Relaxed structures from a DFT study of interstitial Mo in MgZn7Se8 (F-43m)

They can include metastable forms and reference structures, such as a clean host or a free molecule. Learned potentials proposed many of the starting structures, and made any amorphous part.

A periodic cell (Mg4MoSe32Zn28, charge +3, net moment 3 μB), relaxed in HSE06:
65
Lattice="0 11.4043 0 -11.4043 0 0 0 0 11.4043" pbc="T T T"
Mg -5.698 5.725 0.019
Se -4.171 1.338 1.321
Se -10.087 7.254 1.321
Se -4.248 7.175 1.441
Se -9.964 1.461 1.459
Se -1.435 4.293 1.454
Se -7.132 9.99 1.455
Se -1.463 9.961 1.457
Se -7.172 4.253 1.585
Zn -5.49 2.673 2.678
Zn -8.749 5.938 2.678
Zn -0.031 2.816 2.815
Zn -2.863 5.758 2.817
Zn -5.665 8.56 2.817
Zn -8.61 11.394 2.816
Zn -0.057 8.6 2.883
Zn -2.823 11.369 2.882
Se -7.169 1.591 4.242
Se -9.833 4.257 4.241
Se -1.438 1.459 4.285
Mo -7.137 4.287 4.275
Se -4.391 4.287 4.287
Se -7.136 7.034 4.288
Se -1.468 7.146 4.252
Se -9.967 9.987 4.286
Se -4.278 9.957 4.251
Mg -5.696 0.026 5.715
Mg -11.397 5.728 5.715
Zn -2.821 8.604 5.68
Zn -0.053 11.373 5.686
Zn -2.852 2.815 5.766
Zn -8.61 8.574 5.767
Zn -8.745 2.682 5.935
Zn -5.523 5.9 5.905
Se -7.13 4.295 7.026
Se -1.463 4.266 7.138
Se -7.159 9.962 7.139
Se -1.436 9.989 7.137
Se -10.096 1.33 7.245
Se -4.251 1.446 7.171
Se -9.978 7.173 7.171
Se -4.178 7.246 7.231
Zn -5.661 2.816 8.569
Zn -0.057 2.892 8.598
Zn -2.82 5.692 8.597
Zn -8.61 5.765 8.57
Zn -5.733 8.602 8.597
Zn -0.026 8.573 8.571
Zn -8.534 11.369 8.599
Zn -2.852 11.399 8.573
Se -4.276 4.264 9.95
Se -7.135 1.461 9.984
Se -1.468 1.467 9.952
Se -9.965 4.29 9.983
Se -7.161 7.148 9.951
Se -1.434 7.143 9.984
Se -9.958 9.957 9.951
Se -4.281 9.989 9.984
Mg -0.017 0.003 11.395
Zn -8.609 2.817 11.397
Zn -2.82 2.897 11.366
Zn -0.049 5.692 11.372
Zn -8.529 8.605 11.365
Zn -2.848 8.576 11.399
Zn -5.734 11.375 11.372

A periodic cell (Mg4MoSe32Zn28, charge +2, net moment 2 μB), relaxed in HSE06:
65
Lattice="0 11.4043 0 -11.4043 0 0 0 0 11.4043" pbc="T T T"
Zn -8.587 2.84 0.041
Mg -5.716 5.707 0.043
Zn -2.855 8.571 -0.001
Se -4.167 1.347 1.315
Se -10.076 7.258 1.315
Se -4.252 7.172 1.448
Se -9.974 1.451 1.463
Se -1.438 4.297 1.452
Se -7.128 9.985 1.453
Se -1.465 9.96 1.457
Se -7.176 4.248 1.593
Zn -5.512 2.668 2.687
Zn -8.751 5.916 2.686
Zn -0.024 2.831 2.825
Zn -2.888 5.733 2.838
Zn -5.691 8.535 2.839
Zn -8.594 11.401 2.826
Zn -0.048 8.593 2.879
Zn -2.83 11.376 2.881
Se -7.136 1.535 4.2
Se -9.89 4.29 4.199
Se -1.471 7.145 4.247
Se -4.28 9.953 4.248
Se -1.446 1.461 4.286
Mo -7.174 4.25 4.31
Se -4.395 4.276 4.282
Se -7.147 7.029 4.282
Se -9.965 9.979 4.286
Mg -5.706 0.023 5.713
Zn -2.885 2.84 5.745
Mg -11.4 5.718 5.712
Zn -8.586 8.541 5.744
Zn -2.823 8.601 5.677
Zn -0.031 11.395 5.679
Zn -8.664 2.767 5.896
Zn -5.577 5.842 5.918
Se -7.107 4.319 7.141
Se -1.471 4.261 7.143
Se -7.164 9.953 7.143
Se -1.427 10 7.125
Se -10.042 1.383 7.187
Se -4.261 1.452 7.176
Se -9.974 7.166 7.176
Se -4.193 7.23 7.201
Zn -2.852 0 8.562
Zn -5.67 2.824 8.59
Zn -0.029 2.89 8.576
Zn -2.832 5.699 8.588
Zn -8.601 5.757 8.59
Zn -5.725 8.589 8.585
Zn -0.022 8.575 8.56
Zn -8.532 11.396 8.577
Se -1.455 1.469 9.934
Se -9.955 9.971 9.932
Se -7.141 1.455 10.002
Se -9.97 4.284 10.001
Se -4.266 4.269 9.964
Se -1.437 7.149 9.978
Se -7.155 7.157 9.965
Se -4.278 9.987 9.977
Mg -0.018 0.002 11.391
Zn -2.807 2.895 11.362
Zn -0.049 5.698 11.377
Zn -8.529 8.619 11.361
Zn -5.728 11.375 11.378

A periodic cell (Mg4MoSe32Zn28, charge +1, net moment 1 μB), relaxed in HSE06:
65
Lattice="0 11.4043 0 -11.4043 0 0 0 0 11.4043" pbc="T T T"
Zn -8.57 2.858 0.07
Mg -5.723 5.701 0.06
Se -4.187 1.355 1.323
Se -10.06 7.229 1.329
Se -1.433 4.293 1.447
Se -7.134 9.995 1.448
Se -1.465 9.955 1.443
Se -9.974 1.452 1.467
Se -4.252 7.173 1.462
Se -7.166 4.25 1.599
Zn -5.508 2.683 2.749
Zn -0.007 2.846 2.85
Zn -8.732 5.909 2.762
Zn -5.7 8.55 2.85
Zn -8.575 0.022 2.855
Zn -2.88 5.722 2.853
Zn -0.036 8.588 2.864
Zn -2.83 11.383 2.865
Se -7.128 1.512 4.211
Se -9.927 4.29 4.211
Se -1.466 7.161 4.245
Se -4.262 9.96 4.246
Se -1.439 1.445 4.281
Mo -7.156 4.271 4.312
Se -4.322 4.251 4.263
Se -7.169 7.118 4.265
Se -9.98 9.989 4.28
Mg -5.701 0.03 5.704
Zn -2.877 2.837 5.728
Mg -11.399 5.723 5.706
Zn -8.591 8.554 5.73
Zn -2.838 8.585 5.684
Zn -0.031 11.394 5.685
Zn -8.655 2.782 5.841
Zn -5.63 5.803 5.822
Se -1.467 4.259 7.145
Se -7.165 9.962 7.145
Se -1.434 9.991 7.13
Se -10.031 1.393 7.168
Se -4.255 1.457 7.181
Se -7.127 4.292 7.171
Se -9.968 7.169 7.18
Se -4.238 7.186 7.158
Zn -8.534 0.007 8.573
Zn -2.856 -0.001 8.564
Zn -5.684 2.838 8.585
Zn -0.016 2.889 8.57
Zn -8.584 5.739 8.581
Zn -2.854 5.697 8.567
Zn -5.728 8.57 8.564
Zn -0.022 8.569 8.563
Se -1.453 1.47 9.933
Se -9.952 9.969 9.932
Se -7.144 1.458 10.008
Se -9.968 4.282 10.006
Se -4.266 4.269 9.971
Se -1.447 7.139 9.971
Se -7.155 7.158 9.969
Se -4.286 9.977 9.97
Mg -0.011 0.006 11.391
Zn -2.813 2.891 11.374
Zn -0.045 5.695 11.379
Zn -8.533 8.61 11.374
Zn -2.866 8.56 11.401
Zn -5.732 11.378 11.379

A periodic cell (Mg4MoSe32Zn28), relaxed in HSE06:
65
Lattice="0 11.4043 0 -11.4043 0 0 0 0 11.4043" pbc="T T T"
Zn -5.693 0.011 0.001
Zn -8.608 2.827 0.004
Mg -5.687 5.694 0.022
Zn -0.017 5.683 0.016
Se -10.03 1.397 1.412
Se -4.313 1.449 1.445
Se -7.182 4.234 1.441
Se -9.986 7.138 1.417
Se -4.229 7.186 1.446
Se -7.138 9.987 1.416
Se -1.401 10.025 1.399
Mo -1.463 1.454 1.46
Se -1.459 4.305 1.459
Zn -8.544 5.725 2.82
Zn -5.724 8.548 2.822
Zn -11.399 8.601 2.829
Zn -8.602 11.393 2.834
Zn -5.72 2.875 2.867
Zn -2.879 5.718 2.877
Zn -2.94 11.342 2.934
Zn -11.348 2.94 2.951
Se -7.184 1.449 4.227
Se -1.447 7.186 4.227
Se -1.448 1.449 4.309
Se -9.893 4.276 4.269
Se -4.294 4.291 4.291
Se -7.125 7.129 4.264
Se -4.272 9.9 4.27
Se -9.98 9.978 4.289
Mg -5.687 0.033 5.687
Zn -0.004 0.011 5.689
Zn -8.547 2.825 5.723
Zn -2.869 2.875 5.718
Zn -5.714 5.709 5.712
Mg -0.023 5.694 5.686
Zn -8.548 8.546 5.698
Zn -2.823 8.548 5.722
Se -9.986 1.424 7.138
Se -7.129 4.268 7.128
Se -9.938 7.125 7.128
Se -4.265 7.129 7.123
Se -7.122 9.943 7.12
Se -1.417 9.987 7.136
Se -4.227 1.45 7.183
Se -1.442 4.233 7.181
Zn -8.507 0.004 8.504
Zn -5.724 2.825 8.546
Zn -2.821 5.725 8.542
Zn -5.7 8.546 8.546
Zn 0 8.509 8.511
Zn -0.006 2.826 8.607
Zn -8.557 5.686 8.556
Zn -2.835 11.392 8.601
Se -9.828 9.837 9.828
Se -4.27 4.276 9.891
Se -7.129 7.125 9.937
Se -7.141 1.424 9.983
Se -1.412 1.395 10.029
Se -9.987 4.283 9.986
Se -1.418 7.138 9.984
Se -4.291 9.978 9.979
Mg -11.248 11.251 11.248
Zn -2.951 2.94 11.345
Zn -8.511 8.509 11.403
Zn -2.83 8.601 11.397

A periodic cell (Mg4MoSe32Zn28, charge +4, net moment 2 μB), relaxed in HSE06:
65
Lattice="0 11.4043 0 -11.4043 0 0 0 0 11.4043" pbc="T T T"
Zn -5.71 0.01 0.01
Mg -0.004 0.009 0.029
Zn -0.011 5.717 0.009
Se -4.247 1.416 1.393
Se -1.408 4.255 1.395
Se -10.009 7.178 1.391
Se -7.169 10.016 1.394
Se -9.944 1.477 1.481
Se -7.118 4.306 1.502
Se -4.321 7.101 1.539
Se -1.478 9.944 1.475
Zn -2.868 0.003 2.845
Zn -0.006 2.866 2.849
Zn -0.018 8.553 2.848
Zn -8.558 0.01 2.851
Zn -5.703 2.595 2.858
Zn -8.83 5.719 2.852
Mo -5.732 5.691 2.932
Zn -2.611 5.693 2.862
Zn -5.726 8.815 2.856
Se -1.413 1.414 4.236
Se -10.013 10.01 4.238
Se -7.205 1.446 4.282
Se -9.975 4.219 4.279
Se -4.295 4.301 4.281
Se -7.125 7.132 4.275
Se -1.447 7.2 4.275
Se -4.221 9.976 4.273
Mg -5.705 0.012 5.696
Zn -0.014 0.008 5.714
Zn -8.592 2.832 5.741
Mg -0.004 5.716 5.696
Zn -2.839 8.584 5.731
Zn -2.57 2.569 5.98
Zn -5.722 5.715 6.009
Zn -8.857 8.857 5.981
Se -9.999 1.426 7.14
Se -1.43 9.994 7.135
Se -4.279 1.44 7.181
Se -7.179 4.247 7.173
Se -1.436 4.283 7.173
Se -9.982 7.144 7.18
Se -4.25 7.177 7.166
Se -7.141 9.988 7.173
Zn -8.576 0.012 8.562
Zn -2.849 0.004 8.563
Zn -0.009 2.849 8.564
Zn -5.696 2.862 8.561
Zn -8.562 5.728 8.564
Zn -2.863 5.699 8.553
Zn -5.728 8.564 8.558
Zn -0.015 8.575 8.56
Se -1.447 1.446 9.949
Se -4.212 4.219 9.925
Se -7.203 7.21 9.928
Se -9.974 9.975 9.947
Se -7.101 1.421 9.961
Se -10.004 4.325 9.962
Se -1.419 7.104 9.958
Se -4.322 10.006 9.959
Zn -8.804 2.621 11.13
Zn -2.611 8.814 11.116
Mg -5.7 5.72 11.172
Zn -2.828 2.835 11.373
Zn -8.588 8.595 11.372

A periodic cell (Mg4MoSe32Zn28, charge +6), relaxed in HSE06 with forces of up to 0.21 eV/Å left:
65
Lattice="0 11.4043 0 -11.4043 0 0 0 0 11.4043" pbc="T T T"
Se -9.898 1.41 1.4
Se -7.189 4.301 1.398
Se -9.959 7.146 1.446
Se -4.292 7.207 1.4
Se -1.401 9.918 1.398
Se -7.144 9.962 1.448
Se -4.195 1.507 1.499
Se -1.52 4.181 1.517
Zn -8.552 5.721 2.841
Zn -11.385 8.554 2.84
Zn -5.73 8.55 2.848
Zn -8.555 11.376 2.848
Zn -11.012 2.826 2.873
Zn -6.101 2.844 2.854
Mo -2.853 2.848 2.85
Zn -2.877 6.092 2.874
Zn -2.857 11.004 2.855
Se -1.503 1.507 4.192
Se -4.194 4.198 4.191
Se -7.146 7.143 4.246
Se -9.964 9.96 4.245
Se -7.21 1.399 4.3
Se -9.899 4.299 4.29
Se -1.404 7.207 4.29
Se -4.303 9.896 4.301
Zn -8.555 2.852 5.728
Mg -11.358 5.749 5.731
Zn -8.555 8.551 5.714
Zn -2.85 8.55 5.728
Mg -5.746 11.361 5.744
Zn -6.035 6.036 6.032
Zn -11.07 11.072 6.032
Zn -2.858 2.844 6.097
Se -9.963 1.454 7.144
Se -7.144 4.252 7.142
Se -4.249 7.143 7.144
Se -1.45 9.962 7.141
Se -4.303 1.4 7.207
Se -1.402 4.301 7.185
Se -9.931 7.176 7.173
Se -7.178 9.928 7.175
Zn -11.384 2.859 8.548
Zn -2.843 5.722 8.549
Zn -11.39 8.553 8.55
Zn -5.73 2.852 8.553
Zn -8.553 5.717 8.55
Zn -5.718 8.551 8.552
Zn -8.555 11.388 8.552
Zn -2.851 11.376 8.553
Se -1.404 1.41 9.895
Se -4.292 4.299 9.896
Se -7.177 7.176 9.928
Se -9.93 9.93 9.928
Se -7.146 1.453 9.96
Se -9.96 4.254 9.956
Se -1.448 7.147 9.956
Se -4.249 9.96 9.96
Zn -2.876 2.826 11.011
Zn -11.058 6.049 11.054
Zn -6.035 11.072 11.068
Zn -8.552 2.859 11.381
Mg -5.733 5.749 11.354
Zn -8.553 8.553 11.387
Zn -2.843 8.554 11.381
Mg -11.357 11.373 11.354

A periodic cell (Mg4MoSe32Zn28, charge +5, net moment 1 μB), relaxed in HSE06 with forces of up to 0.14 eV/Å left:
65
Lattice="0 11.4043 0 -11.4043 0 0 0 0 11.4043" pbc="T T T"
Se -9.911 1.42 1.412
Se -7.178 4.294 1.407
Se -9.957 7.149 1.449
Se -4.282 7.195 1.412
Se -1.407 9.928 1.406
Se -7.146 9.961 1.45
Se -4.234 1.467 1.471
Se -1.489 4.212 1.496
Zn -8.552 5.706 2.839
Zn -5.715 8.548 2.845
Zn -11.4 8.554 2.839
Zn -8.558 11.391 2.845
Zn -11.098 2.833 2.865
Zn -6.029 2.843 2.854
Mo -2.862 2.839 2.855
Zn -2.868 6.008 2.865
Zn -2.858 11.076 2.855
Se -1.477 1.47 4.223
Se -4.232 4.225 4.223
Se -7.146 7.144 4.242
Se -9.963 9.961 4.242
Se -7.2 1.405 4.291
Se -9.911 4.289 4.278
Se -1.413 7.195 4.277
Se -4.297 9.906 4.291
Zn -8.556 2.854 5.71
Mg -11.364 5.743 5.715
Zn -2.848 8.55 5.709
Zn -8.555 8.552 5.713
Mg -5.738 11.369 5.73
Zn -2.858 2.843 6.022
Zn -6.015 6.019 6.015
Zn -11.088 11.092 6.014
Se -9.961 1.459 7.145
Se -7.145 4.25 7.144
Se -4.243 7.145 7.145
Se -1.453 9.962 7.143
Se -4.294 1.408 7.191
Se -1.41 4.292 7.169
Se -9.935 7.171 7.166
Se -7.172 9.934 7.169
Zn -11.4 2.86 8.55
Zn -8.552 5.719 8.55
Zn -2.843 5.707 8.55
Zn -11.388 8.555 8.55
Zn -5.715 2.854 8.555
Zn -5.716 8.553 8.551
Zn -8.554 11.39 8.551
Zn -2.848 11.392 8.555
Se -1.415 1.423 9.915
Se -4.28 4.287 9.916
Se -7.168 7.171 9.932
Se -9.935 9.939 9.932
Se -7.146 1.458 9.958
Se -9.957 4.251 9.954
Se -1.451 7.149 9.954
Se -4.244 9.96 9.958
Zn -2.871 2.831 11.101
Zn -11.078 6.029 11.075
Zn -6.015 11.091 11.086
Zn -8.552 2.86 11.398
Mg -5.723 5.742 11.366
Zn -8.553 8.554 11.385
Zn -2.842 8.554 11.398
Mg -11.364 11.384 11.366

A periodic cell (Mg4MoSe32Zn28, charge +5, net moment 1 μB), relaxed in DD-RSH-CAM with forces of up to 0.14 eV/Å left:
65
Lattice="0 11.4043 0 -11.4043 0 0 0 0 11.4043" pbc="T T T"
Se -9.91 1.412 1.403
Se -7.18 4.302 1.399
Se -9.963 7.143 1.448
Se -4.29 7.196 1.403
Se -1.4 9.926 1.399
Se -4.219 1.483 1.485
Se -1.501 4.201 1.508
Se -7.142 9.964 1.451
Zn -8.552 5.712 2.84
Zn -5.718 8.549 2.846
Zn -11.395 8.555 2.839
Zn -8.557 11.388 2.846
Zn -11.08 2.838 2.86
Zn -6.045 2.845 2.85
Mo -2.862 2.84 2.855
Zn -2.864 6.026 2.86
Zn -2.856 11.061 2.851
Se -1.49 1.485 4.209
Se -4.217 4.212 4.209
Se -7.143 7.14 4.244
Se -9.967 9.963 4.244
Se -7.2 1.399 4.296
Se -9.91 4.298 4.285
Se -1.404 7.196 4.285
Se -4.303 9.906 4.296
Zn -8.556 2.853 5.714
Mg -11.359 5.747 5.72
Zn -8.554 8.552 5.71
Zn -2.849 8.55 5.714
Mg -5.742 11.365 5.732
Zn -2.856 2.846 6.041
Zn -6.001 6.003 6.002
Zn -11.103 11.105 6.001
Se -9.966 1.457 7.143
Se -7.141 4.249 7.14
Se -4.246 7.141 7.143
Se -1.453 9.966 7.14
Se -4.301 1.401 7.19
Se -1.401 4.301 7.17
Se -9.939 7.168 7.166
Se -7.169 9.938 7.166
Zn -11.396 2.86 8.55
Zn -2.843 5.711 8.55
Zn -5.717 2.853 8.554
Zn -8.553 5.711 8.55
Zn -11.396 8.554 8.55
Zn -5.712 8.553 8.552
Zn -8.553 11.395 8.552
Zn -2.85 11.389 8.554
Se -1.407 1.413 9.915
Se -4.289 4.296 9.916
Se -7.167 7.168 9.935
Se -9.938 9.939 9.935
Se -7.143 1.456 9.963
Se -9.964 4.252 9.959
Se -1.45 7.143 9.959
Se -4.246 9.963 9.963
Zn -2.868 2.835 11.081
Zn -11.094 6.013 11.091
Zn -6.002 11.104 11.101
Zn -8.552 2.86 11.393
Mg -5.729 5.747 11.364
Zn -8.553 8.553 11.392
Zn -2.843 8.554 11.393
Mg -11.36 11.377 11.364

A periodic cell (Mg4MoSe32Zn28, charge +4, net moment 2 μB), relaxed in DD-RSH-CAM with forces of up to 0.16 eV/Å left:
65
Lattice="0 11.4043 0 -11.4043 0 0 0 0 11.4043" pbc="T T T"
Zn -5.71 0.013 0.011
Mg -0.003 0.008 0.029
Zn -0.012 5.719 0.009
Se -4.245 1.416 1.39
Se -1.407 4.254 1.391
Se -10.01 7.181 1.389
Se -7.171 10.017 1.392
Se -9.952 1.471 1.477
Se -7.114 4.307 1.496
Se -4.321 7.099 1.532
Se -1.471 9.952 1.471
Zn -8.558 0.014 2.849
Zn -2.868 0.003 2.844
Zn -0.007 2.867 2.848
Zn -0.021 8.554 2.846
Zn -5.702 2.587 2.861
Zn -8.836 5.72 2.853
Mo -5.731 5.692 2.926
Zn -2.604 5.689 2.867
Zn -5.727 8.822 2.859
Se -1.415 1.416 4.234
Se -10.012 10.009 4.234
Se -7.2 1.438 4.292
Se -9.982 4.223 4.288
Se -4.3 4.301 4.282
Se -7.125 7.129 4.275
Se -1.44 7.194 4.285
Se -4.225 9.984 4.281
Mg -5.703 0.012 5.699
Zn -0.015 0.008 5.712
Zn -8.594 2.829 5.744
Mg -0.003 5.716 5.699
Zn -2.836 8.588 5.733
Zn -2.581 2.581 5.966
Zn -5.724 5.716 6.014
Zn -8.847 8.847 5.967
Se -10.002 1.424 7.142
Se -1.429 9.996 7.138
Se -4.282 1.438 7.172
Se -7.181 4.244 7.175
Se -1.434 4.288 7.164
Se -9.984 7.14 7.171
Se -4.249 7.179 7.167
Se -7.136 9.99 7.163
Zn -8.573 0.012 8.563
Zn -2.851 0.004 8.566
Zn -5.694 2.863 8.56
Zn -0.011 2.85 8.566
Zn -8.564 5.728 8.564
Zn -2.863 5.697 8.551
Zn -5.728 8.567 8.556
Zn -0.016 8.572 8.561
Se -4.216 4.224 9.931
Se -7.198 7.204 9.933
Se -9.981 9.981 9.95
Se -7.099 1.424 9.963
Se -1.439 1.438 9.954
Se -10.002 4.325 9.966
Se -1.423 7.101 9.96
Se -4.324 10.003 9.965
Zn -8.798 2.626 11.141
Zn -2.614 8.809 11.124
Mg -5.699 5.721 11.168
Zn -2.824 2.832 11.37
Zn -8.589 8.597 11.37

A periodic cell (Mg4MoSe32Zn28, charge +3, net moment 3 μB), relaxed in DD-RSH-CAM:
65
Lattice="0 11.4043 0 -11.4043 0 0 0 0 11.4043" pbc="T T T"
Zn -8.604 2.822 0.001
Mg -5.699 5.724 0.022
Se -4.16 1.325 1.309
Se -10.099 7.265 1.309
Se -4.256 7.167 1.437
Se -9.97 1.455 1.453
Se -1.435 4.293 1.46
Se -7.133 9.989 1.461
Se -1.456 9.968 1.45
Se -7.164 4.261 1.591
Zn -5.482 2.661 2.664
Zn -8.76 5.946 2.665
Zn -0.023 2.82 2.82
Zn -2.869 5.754 2.822
Zn -5.669 8.555 2.821
Zn -8.606 11.401 2.82
Zn -0.059 8.602 2.885
Zn -2.821 11.367 2.884
Se -7.163 1.596 4.25
Se -9.828 4.263 4.249
Se -1.439 1.463 4.285
Mo -7.137 4.287 4.278
Se -4.407 4.286 4.288
Se -7.136 7.018 4.289
Se -1.462 7.135 4.259
Se -9.962 9.986 4.286
Se -4.289 9.963 4.258
Mg -5.698 0.03 5.713
Mg -11.393 5.726 5.712
Zn -2.817 8.607 5.677
Zn -0.054 11.371 5.682
Zn -2.858 2.82 5.762
Zn -8.605 8.567 5.763
Zn -8.758 2.669 5.943
Zn -5.508 5.914 5.918
Se -7.13 4.295 7.011
Se -1.456 4.273 7.127
Se -7.152 9.968 7.127
Se -1.436 9.989 7.138
Se -4.259 1.442 7.163
Se -9.983 7.165 7.163
Se -4.164 7.26 7.245
Se -10.109 1.316 7.257
Zn -5.665 2.821 8.562
Zn -0.059 2.895 8.6
Zn -2.817 5.689 8.599
Zn -8.604 5.76 8.563
Zn -5.736 8.605 8.599
Zn -0.025 8.572 8.57
Zn -8.53 11.367 8.601
Zn -2.853 11.4 8.572
Se -7.136 1.466 9.984
Se -1.462 1.46 9.958
Se -9.96 4.289 9.983
Se -4.288 4.27 9.956
Se -7.155 7.136 9.957
Se -1.434 7.142 9.985
Se -9.965 9.963 9.957
Se -4.282 9.989 9.985
Mg -0.016 0.004 11.395
Zn -2.818 2.9 11.363
Zn -0.05 5.688 11.37
Zn -8.527 8.608 11.362
Zn -2.848 8.576 11.4
Zn -5.737 11.374 11.371

A periodic cell (Mg4MoSe32Zn28, charge +2, net moment 2 μB), relaxed in DD-RSH-CAM:
65
Lattice="0 11.4043 0 -11.4043 0 0 0 0 11.4043" pbc="T T T"
Zn -8.583 2.844 0.046
Mg -5.716 5.707 0.045
Zn -2.856 8.571 0
Se -4.159 1.339 1.307
Se -10.084 7.265 1.307
Se -4.259 7.165 1.443
Se -9.98 1.445 1.457
Se -1.439 4.297 1.457
Se -7.129 9.984 1.459
Se -1.458 9.967 1.45
Se -7.167 4.257 1.593
Zn -5.509 2.66 2.679
Zn -8.758 5.919 2.677
Zn -8.591 0.003 2.832
Zn -0.018 2.834 2.831
Zn -2.893 5.729 2.843
Zn -5.694 8.529 2.844
Zn -0.05 8.594 2.881
Zn -2.829 11.374 2.882
Se -7.132 1.538 4.216
Se -9.887 4.294 4.214
Se -1.447 1.464 4.287
Mo -7.168 4.256 4.307
Se -4.408 4.278 4.284
Se -7.145 7.016 4.286
Se -1.465 7.135 4.254
Se -9.962 9.977 4.287
Se -4.29 9.959 4.254
Mg -5.707 0.025 5.712
Zn -2.891 2.844 5.741
Mg -11.398 5.718 5.711
Zn -8.582 8.535 5.74
Zn -2.819 8.605 5.673
Zn -0.032 11.394 5.677
Zn -8.677 2.755 5.891
Zn -5.56 5.859 5.926
Se -7.11 4.315 7.113
Se -1.465 4.267 7.133
Se -7.157 9.958 7.133
Se -1.426 10 7.125
Se -10.051 1.373 7.195
Se -4.269 1.446 7.168
Se -9.98 7.158 7.169
Se -4.179 7.244 7.214
Zn -2.853 0.002 8.561
Zn -5.677 2.828 8.582
Zn -0.031 2.892 8.577
Zn -2.829 5.696 8.591
Zn -8.596 5.75 8.581
Zn -5.728 8.592 8.588
Zn -0.021 8.575 8.56
Zn -8.531 11.394 8.577
Se -1.448 1.462 9.94
Se -9.962 9.977 9.939
Se -7.143 1.458 10.002
Se -9.967 4.283 10.001
Se -4.278 4.275 9.969
Se -7.149 7.145 9.97
Se -1.436 7.148 9.979
Se -4.279 9.988 9.979
Mg -0.017 0.003 11.391
Zn -2.805 2.898 11.36
Zn -0.05 5.695 11.376
Zn -8.527 8.621 11.358
Zn -5.731 11.374 11.378

A periodic cell (Mg4MoSe32Zn28, charge +1, net moment 1 μB), relaxed in DD-RSH-CAM:
65
Lattice="0 11.4043 0 -11.4043 0 0 0 0 11.4043" pbc="T T T"
Zn -8.567 2.861 0.074
Mg -5.723 5.701 0.06
Se -4.183 1.349 1.318
Se -10.064 7.232 1.324
Se -1.458 9.962 1.436
Se -9.981 1.445 1.461
Se -1.434 4.293 1.452
Se -4.259 7.166 1.456
Se -7.135 9.994 1.454
Se -7.157 4.259 1.594
Zn -5.51 2.68 2.74
Zn -8.735 5.906 2.754
Zn -8.573 0.028 2.86
Zn -0.002 2.849 2.854
Zn -2.884 5.721 2.857
Zn -5.701 8.547 2.853
Zn -0.036 8.589 2.864
Zn -2.829 11.382 2.866
Se -7.129 1.52 4.226
Se -9.92 4.29 4.226
Se -1.442 1.448 4.282
Mo -7.15 4.277 4.307
Se -4.338 4.257 4.266
Se -7.163 7.103 4.267
Se -1.458 7.152 4.252
Se -9.977 9.986 4.281
Se -4.271 9.968 4.254
Mg -5.704 0.034 5.702
Zn -2.883 2.843 5.725
Mg -11.395 5.72 5.704
Zn -8.586 8.548 5.727
Zn -2.836 8.588 5.682
Zn -0.033 11.393 5.684
Zn -8.663 2.774 5.841
Zn -5.621 5.812 5.829
Se -1.46 4.266 7.136
Se -7.158 9.968 7.136
Se -1.434 9.991 7.13
Se -10.039 1.385 7.176
Se -4.263 1.451 7.174
Se -7.13 4.289 7.15
Se -9.974 7.161 7.173
Se -4.23 7.194 7.166
Zn -8.533 0.006 8.573
Zn -2.857 0 8.564
Zn -5.688 2.841 8.579
Zn -0.017 2.89 8.57
Zn -8.58 5.734 8.575
Zn -2.853 5.695 8.568
Zn -5.73 8.572 8.565
Zn -0.02 8.568 8.563
Se -1.447 1.464 9.94
Se -9.958 9.975 9.939
Se -7.145 1.46 10.008
Se -9.966 4.28 10.005
Se -4.276 4.276 9.976
Se -7.148 7.148 9.975
Se -1.446 7.138 9.972
Se -4.288 9.978 9.971
Mg -0.01 0.007 11.391
Zn -2.812 2.893 11.372
Zn -0.046 5.693 11.378
Zn -8.531 8.611 11.373
Zn -2.866 8.56 11.402
Zn -5.734 11.377 11.379

A periodic cell (Mg4MoSe32Zn28), relaxed in DD-RSH-CAM:
65
Lattice="0 11.4043 0 -11.4043 0 0 0 0 11.4043" pbc="T T T"
Zn -5.688 0.013 0.004
Zn -8.608 2.828 0.008
Mg -5.689 5.697 0.02
Zn -0.019 5.68 0.018
Zn -8.513 8.511 0
Se -10.039 1.401 1.415
Se -4.291 1.445 1.442
Se -7.171 4.238 1.434
Se -9.988 7.138 1.418
Se -4.233 7.175 1.44
Se -7.138 9.989 1.417
Se -1.403 10.034 1.401
Mo -1.456 1.447 1.453
Se -1.455 4.284 1.454
Zn -8.542 5.724 2.819
Zn -5.724 8.546 2.822
Zn -11.403 8.602 2.829
Zn -8.603 11.397 2.835
Zn -5.711 2.869 2.862
Zn -2.873 5.708 2.872
Zn -2.942 11.333 2.937
Zn -11.34 2.943 2.952
Se -7.174 1.443 4.231
Se -1.441 7.175 4.232
Se -1.445 1.445 4.287
Se -9.895 4.288 4.28
Se -4.295 4.29 4.293
Se -7.125 7.128 4.264
Se -4.284 9.901 4.282
Se -9.98 9.977 4.291
Mg -5.689 0.033 5.688
Zn -0.007 0.013 5.685
Zn -8.546 2.824 5.722
Zn -2.864 2.87 5.708
Zn -5.715 5.71 5.713
Mg -0.021 5.697 5.688
Zn -8.548 8.547 5.699
Zn -2.823 8.546 5.722
Se -9.989 1.425 7.138
Se -7.129 4.267 7.128
Se -9.945 7.121 7.124
Se -4.266 7.128 7.123
Se -7.118 9.951 7.116
Se -1.419 9.989 7.136
Se -4.232 1.443 7.173
Se -1.435 4.237 7.169
Zn -8.508 0.005 8.505
Zn -5.723 2.824 8.544
Zn -2.82 5.725 8.539
Zn -5.701 8.547 8.546
Zn -0.001 8.511 8.513
Zn -0.009 2.827 8.607
Zn -8.558 5.687 8.556
Zn -2.836 11.396 8.602
Se -9.841 9.85 9.84
Se -4.282 4.288 9.893
Se -7.125 7.121 9.944
Se -7.14 1.425 9.986
Se -1.416 1.4 10.038
Se -9.987 4.283 9.986
Se -1.42 7.137 9.987
Se -4.293 9.977 9.979
Zn -2.952 2.943 11.337
Mg -11.256 11.261 11.256
Zn -2.831 8.602 11.401
